Simulation summary

pair of neutral Sb and Lu atoms in vacuum, energies in the center-of-mass system, classical scattering by the repulsive branch of the lowest state identified | scalar-relativistic r²SCAN (remark: not checked against measurements) | momentum-transfer cross section (at 100 eV): 5.58 Å² | momentum-transfer cross section (at 300 eV): 3.57 Å² | momentum-transfer cross section (at 1000 eV): 2.03 Å² | momentum-transfer cross section (at 3000 eV): 1.14 Å²
pair of neutral As and Os atoms in vacuum, energies in the center-of-mass system, classical scattering by the repulsive branch of the lowest state identified | scalar-relativistic ωB97M-V (remark: not checked against measurements) | momentum-transfer cross section (at 100 eV): 4.68 Å² | momentum-transfer cross section (at 300 eV): 3.05 Å² | momentum-transfer cross section (at 1000 eV): 1.73 Å² | momentum-transfer cross section (at 3000 eV): 0.967 Å²
pair of neutral Ni and Xe atoms in vacuum, energies in the center-of-mass system, classical scattering by the repulsive branch of the lowest state identified | scalar-relativistic ωB97M-V (remark: not checked against measurements) | momentum-transfer cross section (at 100 eV): 4.32 Å² | momentum-transfer cross section (at 300 eV): 2.79 Å² | momentum-transfer cross section (at 1000 eV): 1.56 Å² | momentum-transfer cross section (at 3000 eV): 0.824 Å²
pair of neutral Si and Nb atoms in vacuum, energies in the center-of-mass system, classical scattering by the repulsive branch of the lowest state identified | scalar-relativistic r²SCAN (remark: not checked against measurements) | momentum-transfer cross section (at 100 eV): 3.79 Å² | momentum-transfer cross section (at 300 eV): 2.26 Å² | momentum-transfer cross section (at 1000 eV): 1.09 Å² | momentum-transfer cross section (at 3000 eV): 0.519 Å²
pair of neutral Al and W atoms in vacuum, energies in the center-of-mass system, classical scattering by the repulsive branch of the lowest state identified | scalar-relativistic r²SCAN (remark: not checked against measurements) | momentum-transfer cross section (at 100 eV): 3.89 Å² | momentum-transfer cross section (at 300 eV): 2.36 Å² | momentum-transfer cross section (at 1000 eV): 1.20 Å² | momentum-transfer cross section (at 3000 eV): 0.609 Å²
pair of neutral Ne and Sb atoms in vacuum, energies in the center-of-mass system, classical scattering by the repulsive branch of the lowest state identified | scalar-relativistic ωB97M-V (remark: not checked against measurements) | momentum-transfer cross section (at 100 eV): 3.46 Å² | momentum-transfer cross section (at 300 eV): 2.09 Å² | momentum-transfer cross section (at 1000 eV): 1.02 Å² | momentum-transfer cross section (at 3000 eV): 0.478 Å²
pair of neutral Fe and Tc atoms in vacuum, energies in the center-of-mass system, classical scattering by the repulsive branch of the lowest state identified | scalar-relativistic LDA (remark: not checked against measurements) | momentum-transfer cross section (at 100 eV): 3.51 Å² | momentum-transfer cross section (at 300 eV): 2.32 Å² | momentum-transfer cross section (at 1000 eV): 1.35 Å² | momentum-transfer cross section (at 3000 eV): 0.720 Å²
an isolated pair of neutral Ru and Cd atoms, lowest electronic state found, classical scattering by the repulsive part of the potential, by centre-of-mass energy | scalar-relativistic PBE0 (remark: not checked against measurements) | momentum-transfer cross section (at 100 eV): 5.11 Å² | momentum-transfer cross section (at 300 eV): 3.24 Å² | momentum-transfer cross section (at 1000 eV): 1.84 Å² | momentum-transfer cross section (at 3000 eV): 1.02 Å²
an isolated pair of neutral Tc and I atoms, lowest electronic state found, classical scattering by the repulsive part of the potential, by centre-of-mass energy | scalar-relativistic CCSD(T) (remark: not checked against measurements) | momentum-transfer cross section (at 100 eV): 5.57 Å² | momentum-transfer cross section (at 300 eV): 3.56 Å² | momentum-transfer cross section (at 1000 eV): 1.95 Å² | momentum-transfer cross section (at 3000 eV): 1.06 Å²
an isolated pair of neutral Co and Ta atoms, lowest electronic state found, classical scattering by the repulsive part of the potential, by centre-of-mass energy | scalar-relativistic ωB97M-V (remark: not checked against measurements) | momentum-transfer cross section (at 100 eV): 3.86 Å² | momentum-transfer cross section (at 300 eV): 2.58 Å² | momentum-transfer cross section (at 1000 eV): 1.53 Å² | momentum-transfer cross section (at 3000 eV): 0.859 Å²
pair of neutral Mg and Pd atoms in vacuum, energies in the center-of-mass system, classical scattering by the repulsive branch of the lowest state identified | scalar-relativistic CCSD(T) (remark: not checked against measurements) | momentum-transfer cross section (at 100 eV): 3.57 Å² | momentum-transfer cross section (at 300 eV): 2.13 Å²
pair of neutral Ga and Pb atoms in vacuum, energies in the center-of-mass system, classical scattering by the repulsive branch of the lowest state identified | scalar-relativistic r²SCAN (remark: not checked against measurements) | momentum-transfer cross section (at 100 eV): 4.84 Å² | momentum-transfer cross section (at 300 eV): 3.17 Å² | momentum-transfer cross section (at 1000 eV): 1.80 Å² | momentum-transfer cross section (at 3000 eV): 0.991 Å²
pair of neutral He and Hf atoms in vacuum, energies in the center-of-mass system, classical scattering by the repulsive branch of the lowest state identified | scalar-relativistic CCSD(T) (remark: not checked against measurements) | momentum-transfer cross section (at 100 eV): 1.72 Å² | momentum-transfer cross section (at 300 eV): 0.885 Å² | momentum-transfer cross section (at 1000 eV): 0.380 Å² | momentum-transfer cross section (at 3000 eV): 0.154 Å²
pair of neutral N and Cr atoms in vacuum, energies in the center-of-mass system, classical scattering by the repulsive branch of the lowest state identified | scalar-relativistic LDA (remark: not checked against measurements) | momentum-transfer cross section (at 100 eV): 1.85 Å² | momentum-transfer cross section (at 300 eV): 1.12 Å² | momentum-transfer cross section (at 1000 eV): 0.532 Å² | momentum-transfer cross section (at 3000 eV): 0.218 Å²
an isolated pair of neutral As and Mo atoms, lowest electronic state found, classical scattering by the repulsive part of the potential, by centre-of-mass energy | scalar-relativistic PBE0 (remark: not checked against measurements) | momentum-transfer cross section (at 100 eV): 4.51 Å² | momentum-transfer cross section (at 300 eV): 2.80 Å² | momentum-transfer cross section (at 1000 eV): 1.49 Å² | momentum-transfer cross section (at 3000 eV): 0.803 Å²
pair of neutral In and Pt atoms in vacuum, energies in the center-of-mass system, classical scattering by the repulsive branch of the lowest state identified | scalar-relativistic MP2 (remark: not checked against measurements) | momentum-transfer cross section (at 100 eV): 5.62 Å² | momentum-transfer cross section (at 300 eV): 3.72 Å²
pair of neutral F and Sr atoms in vacuum, energies in the center-of-mass system, classical scattering by the repulsive branch of the lowest state identified | scalar-relativistic Hartree-Fock (remark: not checked against measurements) | momentum-transfer cross section (at 100 eV): 2.80 Å² | momentum-transfer cross section (at 300 eV): 1.68 Å² | momentum-transfer cross section (at 1000 eV): 0.829 Å² | momentum-transfer cross section (at 3000 eV): 0.370 Å²
pair of neutral Y and Ba atoms in vacuum, energies in the center-of-mass system, classical scattering by the repulsive branch of the lowest state identified | scalar-relativistic ωB97M-V (remark: not checked against measurements) | momentum-transfer cross section (at 100 eV): 5.97 Å² | momentum-transfer cross section (at 300 eV): 3.64 Å² | momentum-transfer cross section (at 1000 eV): 1.93 Å² | momentum-transfer cross section (at 3000 eV): 1.03 Å²
pair of neutral Cr and Cs atoms in vacuum, energies in the center-of-mass system, classical scattering by the repulsive branch of the lowest state identified | scalar-relativistic PBE0 (remark: not checked against measurements) | momentum-transfer cross section (at 100 eV): 4.67 Å² | momentum-transfer cross section (at 300 eV): 2.86 Å² | momentum-transfer cross section (at 1000 eV): 1.50 Å² | momentum-transfer cross section (at 3000 eV): 0.783 Å²
pair of neutral C and Ca atoms in vacuum, energies in the center-of-mass system, classical scattering by the repulsive branch of the lowest state identified | scalar-relativistic PBE0 (remark: not checked against measurements) | momentum-transfer cross section (at 100 eV): 1.96 Å² | momentum-transfer cross section (at 300 eV): 1.11 Å² | momentum-transfer cross section (at 1000 eV): 0.461 Å² | momentum-transfer cross section (at 3000 eV): 0.179 Å²
pair of neutral Cd and Tl atoms in vacuum, energies in the center-of-mass system, classical scattering by the repulsive branch of the lowest state identified | scalar-relativistic ωB97M-V (remark: not checked against measurements) | momentum-transfer cross section (at 100 eV): 5.89 Å² | momentum-transfer cross section (at 300 eV): 3.86 Å² | momentum-transfer cross section (at 1000 eV): 2.21 Å² | momentum-transfer cross section (at 3000 eV): 1.24 Å²
an isolated pair of neutral F and Cu atoms, lowest electronic state found, classical scattering by the repulsive part of the potential, by centre-of-mass energy | scalar-relativistic CCSD(T) (remark: not checked against measurements) | momentum-transfer cross section (at 100 eV): 2.30 Å² | momentum-transfer cross section (at 300 eV): 1.33 Å² | momentum-transfer cross section (at 1000 eV): 0.644 Å² | momentum-transfer cross section (at 3000 eV): 0.298 Å²
pair of neutral V and Co atoms in vacuum, energies in the center-of-mass system, classical scattering by the repulsive branch of the lowest state identified | scalar-relativistic PBE0 (remark: not checked against measurements) | momentum-transfer cross section (at 100 eV): 2.87 Å² | momentum-transfer cross section (at 300 eV): 1.81 Å² | momentum-transfer cross section (at 1000 eV): 0.998 Å² | momentum-transfer cross section (at 3000 eV): 0.520 Å²
pair of neutral H and Ge atoms in vacuum, energies in the center-of-mass system, classical scattering by the repulsive branch of the lowest state identified | scalar-relativistic MP2 (remark: not checked against measurements) | momentum-transfer cross section (at 100 eV): 0.845 Å² | momentum-transfer cross section (at 300 eV): 0.368 Å² | momentum-transfer cross section (at 1000 eV): 0.132 Å² | momentum-transfer cross section (at 3000 eV): 0.0414 Å²
pair of neutral H and Si atoms in vacuum, energies in the center-of-mass system, classical scattering by the repulsive branch of the lowest state identified | scalar-relativistic MP2 (remark: not checked against measurements) | momentum-transfer cross section (at 100 eV): 0.698 Å² | momentum-transfer cross section (at 300 eV): 0.246 Å² | momentum-transfer cross section (at 1000 eV): 0.0682 Å²
pair of neutral B and La atoms in vacuum, energies in the center-of-mass system, classical scattering by the repulsive branch of the lowest state identified | scalar-relativistic MP2 (remark: not checked against measurements; less sure, as one determinant describes the pair poorly) | momentum-transfer cross section (at 1000 eV): 0.728 Å² | momentum-transfer cross section (at 3000 eV): 0.309 Å²
pair of neutral S and Kr atoms in vacuum, energies in the center-of-mass system, classical scattering by the repulsive branch of the lowest state identified | scalar-relativistic MP2 (remark: not checked against measurements) | momentum-transfer cross section (at 100 eV): 3.97 Å² | momentum-transfer cross section (at 300 eV): 2.32 Å² | momentum-transfer cross section (at 1000 eV): 1.11 Å²
an isolated pair of neutral Ga and Se atoms, lowest electronic state found, classical scattering by the repulsive part of the potential, by centre-of-mass energy | scalar-relativistic Hartree-Fock (remark: not checked against measurements) | momentum-transfer cross section (at 100 eV): 3.83 Å² | momentum-transfer cross section (at 300 eV): 2.39 Å² | momentum-transfer cross section (at 1000 eV): 1.35 Å² | momentum-transfer cross section (at 3000 eV): 0.695 Å²
an isolated pair of neutral N and Zr atoms, lowest electronic state found, classical scattering by the repulsive part of the potential, by centre-of-mass energy | scalar-relativistic CCSD(T) (remark: not checked against measurements; less sure, as one determinant describes the pair poorly) | momentum-transfer cross section (at 100 eV): 2.50 Å² | momentum-transfer cross section (at 300 eV): 1.53 Å² | momentum-transfer cross section (at 1000 eV): 0.731 Å²
pair of neutral Tc and Sn atoms in vacuum, energies in the center-of-mass system, classical scattering by the repulsive branch of the lowest state identified | scalar-relativistic Hartree-Fock (remark: not checked against measurements) | momentum-transfer cross section (at 100 eV): 5.49 Å² | momentum-transfer cross section (at 300 eV): 3.40 Å² | momentum-transfer cross section (at 1000 eV): 1.88 Å² | momentum-transfer cross section (at 3000 eV): 1.03 Å²
pair of neutral Hf and Pt atoms in vacuum, energies in the center-of-mass system, classical scattering by the repulsive branch of the lowest state identified | scalar-relativistic ωB97M-V (remark: not checked against measurements) | momentum-transfer cross section (at 100 eV): 5.17 Å² | momentum-transfer cross section (at 300 eV): 3.53 Å² | momentum-transfer cross section (at 1000 eV): 2.16 Å² | momentum-transfer cross section (at 3000 eV): 1.28 Å²
pair of neutral Mn and Sn atoms in vacuum, energies in the center-of-mass system, classical scattering by the repulsive branch of the lowest state identified | scalar-relativistic r²SCAN (remark: not checked against measurements) | momentum-transfer cross section (at 100 eV): 4.51 Å² | momentum-transfer cross section (at 300 eV): 2.76 Å² | momentum-transfer cross section (at 1000 eV): 1.45 Å² | momentum-transfer cross section (at 3000 eV): 0.769 Å²